compound  space group  case  theory  remark  result
CuAu-I ordered InGaAs2  P-4m2  Si on Ga's site next to a vacancy of As, In and Ga in alternate (001) planes (the real alloy is mostly random), charge 0, Cs symmetry, local vibrational mode: the 3rd highest of 3  r²SCAN  may lie within the host's longitudinal optical band  isotopic shift Δν in the harmonic approximation (³⁰Si relative to ²⁸Si at the Si atom of the defect) -5.5 cm⁻¹
wurtzite AlN  P63mc  Li on Al's site next to a vacancy of N, charge +2, spin 1/2, about Cs symmetry, nucleus: Al with 4 N at 1.86 to 1.90 Å, 1.9 Å from the atom with the most spin, mean of 2 alike  DD-PBE0 on HSE06 geometries  -  ²⁷Al quadrupolar coupling constant 5.30 MHz; integrated spin magnetization in the atom's Voronoi volume -0.004 electrons